Simulation summary

With HSE06 + Boltzmann transport with a constant mean free path, we obtain for La2H5 (space group I41/amd) (r2SCAN structure) (remark: the same calculation in r2SCAN missed its lab check; the mean Hall coefficient's sign depends on the scattering that is assumed) an ordinary weak-field Hall coefficient at 295 K (negative if electron-like) (field along a) of -8.48 ×10⁻¹⁰ m³/C, an ordinary weak-field Hall coefficient at 295 K (negative if electron-like) (field along c) of 26.1 ×10⁻¹⁰ m³/C and an ordinary weak-field Hall coefficient at 295 K (negative if electron-like) (averaged over directions) of 3.06 ×10⁻¹⁰ m³/C.

Calculations on the reaction [C6H17N2Si]* + Hf(NMe2)4 → NMe2* + [C6H17N2Si]Hf(NMe2)3* (Hf(NMe2)4 = tetrakis(dimethylamido)hafnium) at a full inhibitor layer of bis(dimethylamino)dimethylsilane (bound by SiMe2(NMe2)2 → SiC6H17N2* + ½ H2; 0.7 per nm²) on clean cobalt (0001) surface (1.47 nm² cell, gas at 10 Pa) with transition-state theory on optB88-vdW//r2SCAN+rVV10 (remark: not checked against measurements; from a constrained structure, not a true saddle; the final products' energy is unknown; with estimated vibrations) yield a log10 of the net rate per site in s⁻¹, ignoring competing reactions (150 °C) of -19.8, a log10 of the net rate per site in s⁻¹, ignoring competing reactions (250 °C) of -14.4 and a log10 of the net rate per site in s⁻¹, ignoring competing reactions (350 °C) of -12.9.

Calculations on Mg migration by the interstitial mechanism in HfZrO4 (space group Pc) (an ordered alloy, path: the lowest for long-range travel along one line, charge +2) with PBEsol (remark: not checked against measurements) yield a migration barrier of 2.32 eV.

Calculations on Au ad-cluster of 3 atoms on Al(111) (lowest form found, unreacted with the surface) with RPBE (remark: the same calculation in r2SCAN+rVV10 missed its lab check) yield a binding energy per atom against isolated adatoms (positive if bound) of 0.02 eV, an energy to detach one atom as an isolated adatom of 0.01 eV, an energy per atom relative to the bulk metal of -0.44 eV and a binding energy per atom against free atoms (positive if bound) of 2.90 eV.

With HSE06, we obtain for an amorphous Ta2O5 film with TiN(001) top and bottom electrodes (interface 2) (remark: one small model of the interface; this method failed its lab check) an electron barrier from the Fermi level to the oxide's CBM of 0.82 eV.

With PBEsol on rescaled r2SCAN geometries, we obtain for O trapped at a vacancy of Nb in NbAl3 (space group I4/mmm) (O next to 4 Al) (remark: not checked against measurements) a binding energy of interstitial O to the vacancy (positive if they attract, without zero-point energy) of 1.83 eV and a binding energy of interstitial O to the vacancy (positive if they attract, with zero-point energy from r2SCAN) of 1.83 eV.

Calculations on Sn solute in tetragonal Ti-Al compound TiAl3 (space group I4/mmm) (rich limits set by the pure elements or spontaneous vacancies, ignoring other compounds) with optB86b-vdW on r2SCAN geometries (remark: the same calculation in r2SCAN missed its lab check; this route is in doubt) yield an equilibrium activation energy of diffusion by Al vacancies, from its most stable site (Ti-rich) of 2.43 eV and an equilibrium activation energy of diffusion by Al vacancies, from its most stable site (Al-rich) of 2.96 eV.

Calculations on a Si vacancy next to a Si vacancy (V_Si–V_Si) in 4H-SiC (on the hexagonal site of Si and the hexagonal site of Si, net spin 6 μB at charge -2 and 5 μB at charge -3, in a metastable form at charge -2) with HISS (remark: the same atoms are lower as another defect; the spin is unsure; the pair isn't bound at some charges; such values missed their lab check) yield a relaxation energy (charge -2, from the geometry of charge -3) of 0.35 eV, a Huang Rhys factor (charge -2, from the geometry of charge -3) of 5.8, an effective phonon energy (charge -2, along the -2/-3 configuration coordinate) of 50 meV, a relaxation energy (charge -3, from the geometry of charge -2) of 0.35 eV, a Huang Rhys factor (charge -3, from the geometry of charge -2) of 5.7 and an effective phonon energy (charge -3, along the -2/-3 configuration coordinate) of 52 meV.

Calculations on a substrate-free layer, 1.28 nm thick, parallel to the (0001) plane of hexagonal WC (tungsten carbide) (space group P-6m2) (9 atomic layers, both faces W-terminated, 300 K, current along [1-100]) with PBEsol + non-self-consistent spin-orbit coupling on rescaled r2SCAN geometries (remark: not checked against measurements) yield a ballistic conductance per width of 7.05 G₀/nm, a ballistic conductance per cross-sectional area of 0.429 ×10¹⁵ S/m², a ratio to the bulk's ballistic conductance per area of 1.44 and a ratio to the bulk's conductivity (at the same constant relaxation time) of 1.46.

With HSE06 on r2SCAN+rVV10 geometries, we obtain for polar orthorhombic (Pca21) ZrO2 (clamped to the polar phase's (111) plane at +1% biaxial strain, in its own lowest orientation) (remark: not checked against measurements) a calculated band gap of 5.50 eV.

Calculations on S substituting for Mo at the coincidence interface of tetragonal MoSi2(110) with Si-terminated 3C-SiC(111) (one solute atom per 0.71 nm², matched at 4:9 surface cells, rotated by 0.1°, SiC strained by -2% and -2.3%) with PBEsol (remark: the same calculation in r2SCAN missed its lab check; an idealized interface, with no sites tried inside the SiC; includes a transfer of charge that parted faces wouldn't have) yield a Rice-Wang change in the work of separation per solute atom (negative if embrittling) (solute on the SiC fracture surface) of -3.10 eV.

Calculations on the reaction MoCp2H2 → MoH(C5H5)2* + H* (MoCp2H2 = bis(cyclopentadienyl)dihydridomolybdenum) at a full inhibitor layer of acetic acid (bound by AcOH → C2H3O* + O* + ½ H2; 3.9 per nm²) on bare Mo(110) (1.54 nm² cell, gas at 10 Pa) with transition-state theory on optB88-vdW//r2SCAN+rVV10 (remark: not checked against measurements; a higher saddle may lie on the way; a spectator ligand has slipped on or left its metal; assumes that the H is carried off; with estimated vibrations) yield a log10 of the net rate per site in s⁻¹, ignoring competing reactions (150 °C) of 1.6, a log10 of the net rate per site in s⁻¹, ignoring competing reactions (250 °C) of 1.0 and a log10 of the net rate per site in s⁻¹, ignoring competing reactions (350 °C) of 0.6.

With ωB97M-V/C-PCM//B3LYP-D4, we obtain for the aqueous cleavage of the Si-C bond of Si(OH)3-C(SiH3)3 (a cluster model of SiC or SiCO) by water (3 further explicit waters, in pure water, direct path with no adduct) (remark: this method missed its lab check) a Gibbs energy barrier at 25 °C (largest rise from the reactants or any minimum reached first) of 134.5 kJ/mol and a log10 of the Eyring rate per bond in s⁻¹ (25 °C, in pure water) of -10.8.

Calculations on gaseous CoI(CO)2 with ωB97X-D3(BJ) yield a dipole moment of 4.72 D.

Calculations on [SiO2(OH)2]²⁻(aq) + C2H2O4(aq) ⇌ [Si(C2O4)(OH)4]²⁻(aq) (ligand, in any protonation state: oxalate) with PBE0-D3(BJ)/SMD//B3LYP-D4 with 12 explicit outer waters (remark: not checked against measurements, and ωB97M-V/SMD's mean absolute error on binding constants is 1.8 log units) yield a log10 of the equilibrium constant at 25 °C of 5.1.

With HSE06, we obtain for a C vacancy near the interface of SiO2 on 4H-SiC(11-20) (3.8 Å into the 4H-SiC from interface 1, at a site bonded to 4 Si) (remark: one site in one model) a net spin moment (charge state 0) of 0.00 μB and a shortest distance across the vacancy, Si-Si (charge state 0) of 2.71 Å.

Calculations on chemical (antisite) disorder in hexagonal Pd2Si (palladium silicide) (space group P-62m) (long-range order parameter 0.76, where 1 is ordered and 0 random) with LDA on PBEsol geometries (remark: the lattice partly rebuilt itself on relaxing; a cell changed shape, which a film might not allow; not fully relaxed) yield a density of states at the Fermi level of 0.28 states/(eV atom) and an energy above the perfect crystal of 0.152 eV/atom.

Calculations on an In atom (bonded to 5 O at 2.04 to 2.18 Å) in amorphous mixed oxide of indium, gallium and zinc in the atomic proportions 2:1:1 (defect-free, quenched sample 6) with LAK on r2SCAN geometries (remark: such values missed their lab check, which had only other elements; a learned potential made the glass) yield a quadrupole coupling C_Q of ¹¹⁵In of 255 MHz.

Calculations on an isolated Li⁰–Pd⁰ atom pair (lowest electronic state found, relative to the separate atoms) with scalar-relativistic MP2 (remark: not checked against measurements) yield an interaction energy (0.1 Å apart) of 9309.6 eV, an interaction energy (0.125 Å apart) of 6410.0 eV, an interaction energy (0.15 Å apart) of 4643.3 eV, an interaction energy (0.2 Å apart) of 2733.1 eV, an interaction energy (0.25 Å apart) of 1772.4 eV and an interaction energy (0.3 Å apart) of 1193.5 eV.

With rev-vdW-DF2, we obtain for one titanium atom incorporated on the silicon sublattice of NiSi at 4.9 Å below the Ni/Si-terminated (111) face (axes b < a < c) a height of Ti above the clean surface's top atoms of -4.71 Å, a displacement of Ti from the lattice site of 0.32 Å, a distance from Ti to the nearest Ni of 2.37 Å, a distance from Ti to the nearest Si of 2.75 Å, a Bader charge of Ti of 1.30 e and a largest displacement of a host atom of 0.34 Å.

With HSE06 ΔSCF on r2SCAN+rVV10 geometries, we obtain for a B atom (bonded to 3 C, and to O of the surface) of intact adsorbed BMe3 on hydroxylated α-Al2O3 (0001) facet with bridge-bonded OH at a surface concentration of 15.3/nm² (coverage 0.73 per nm²) (remark: not checked against measurements) a core-level B 1s binding-energy shift (relative to B bonded to 3 C in gaseous BMe3) of -2.51 eV.

Calculations on Cl on O's site in amorphous InGaZnO4 of low density (5.53 g/cm³) (at an O site originally bonded to Ga at 1.86 Å, Zn at 1.94 Å, In at 2.32 Å, In at 2.40 Å) with HISS (remark: a learned potential made the glass; not checked against measurements; one site in one model; the ion has left its site, so it's more like an interstitial near a neutral vacancy; includes a lasting rearrangement of the glass; a lower form of another sort isn't counted) yield a transition level below conduction band (+1/-1) of 0.02 eV.

Calculations on a C-on-O substitution next to the Cu interstitial (C_O–Cu_i) in α-quartz SiO2 (charge +1, spin 1, about C1 symmetry, nucleus: O with 2 Si at 1.64 to 1.68 Å and 1 Cu at 2.05 Å, 2.6 Å from the atom with the most spin) with r2SCAN on HSE06 geometries (remark: the ground state is unsure) yield a net spin on the atom (in its Voronoi cell) of 0.080 electrons.

Calculations on the aqueous cleavage of the Si-N bond of Si(NH2)3-NHSi(OH)3 (a cluster model of silicon nitride) by HF with H3O⁺ (3 further explicit waters, etchant at 1 mol/L, its parts already together, an alternative to the lowest path found, associative path) with r2SCAN-D4/SMD//B3LYP-D4 (remark: this method missed its lab check; ωB97M-V's Si-N barriers are far below those from measured etch rates) yield a Gibbs energy barrier at 25 °C (largest rise from the reactants or any minimum reached first) of 78.7 kJ/mol.

Calculations on an O vacancy near the interface of amorphous Al2O3 on amorphous InGaZn4O7 (3.0 Å into the amorphous Al2O3 from interface 1, at a site bonded to 3 Al) with HSE06 (remark: one site in one model; shallow levels aren't counted; the defect moves or rebonds away from this site; a lower structure may be missing) yield a stable charge across the gap of amorphous InGaZn4O7 of 2 e.

With r2SCAN, we obtain for an O atom (bonded to 2 In and 1 Zn; 2.68 Å from the defect) at interstitial H (charge -1; as a hydroxyl; nearest metals In at 2.6 Å, Zn at 2.6 Å, In at 2.7 Å, Zn at 2.7 Å and In at 2.8 Å) in amorphous mixed oxide of indium, gallium and zinc in the atomic proportions 5:1:6 (remark: such values missed their lab check; a learned potential made the glass; the structure isn't a minimum in HSE06; it may ionize in a larger cell; metals trap two of the electrons, and in HSE06 such forms are almost never as stable as charge +1) a quadrupole coupling C_Q of ¹⁷O of 5.06 MHz and a field-gradient asymmetry η of 0.39.

Calculations on the gas-phase EI fragmentation Co(O2CH)2 + e⁻ → [O2CH]⁺ (rearrangement ion) + Co(O2CH) + 2e⁻ with r2SCAN-D4//ωB97X-D3(BJ) (remark: not checked against measurements) yield a thermochemical threshold energy at 0 K of 12.40 eV.

Calculations on substitutional Cu on the Mo site at a stacking fault on the (110) plane in tetragonal MoSi2 (molybdenum silicide) (space group I4/mmm) (with a shift of 1/4[1-11]) with RPBE on r2SCAN geometries (remark: not checked against measurements) yield a segregation energy (on the site nearest the fault plane, negative if bound) of 0.616 eV and a segregation energy (on the lowest site near the fault, negative if bound) of -0.151 eV.

With transition-state theory on rev-vdW-DF2//r2SCAN+rVV10, we obtain for the reaction RuO4 → RuO3* + O* at a full inhibitor layer of butylphosphonic acid (bound by BuPO3H2 → PC4H10O3* + ½ H2; 5.7 per nm²) on clean ruthenium (0001) surface (1.57 nm² cell, gas at 10 Pa) (remark: not checked against measurements; each molecule is taken to wait as the bound ion; from a constrained structure, not a true saddle; includes a rearrangement of the surface; the adsorbed precursor is ionized, so this holds only at about one per cell; the inhibitors move aside, over an unknown barrier; the reference layer relaxed to a lower form; the top may be a constrained point on the way into the layer; with estimated vibrations) a log10 of the rate constant of the reaction from the adsorbed state in s⁻¹ (250 °C) of -14.6.

With RPBE//rev-vdW-DF2, we obtain for the reaction SiClF3* → SiF3* + Cl* on Si-terminated Mo5Si3(110) an energy of the transition state relative to the gas-phase reactant of 0.94 eV.

Calculations on CH3OH* → CH3O* + H* on the Al-terminated θ-CuAl2(001) surface with RPBE//rev-vdW-DF2 (remark: not checked against measurements) yield a reaction energy (each species adsorbed separately) of -0.77 eV.

Calculations on the reaction N-H* + AlHMe2 → N-AlMe2* + H2 (AlHMe2 = hydridodimethylaluminium) on a-Si3N4 with an areal density of 4.3 per nm² for NH2 and 4.3 per nm² for NH (1.16 nm² cell) with ωB97M-V//r2SCAN+rVV10 (remark: r2SCAN+rVV10 missed its lab check on barriers; a higher saddle may lie on the way; its edge-sharing tetrahedra may be unusually reactive; one patch of a glass that a learned potential made; the slab has a lower form) yield an activation barrier (from the adsorbed state) of 0.96 eV and a transition-state energy (relative to the separated reactants) of -0.92 eV.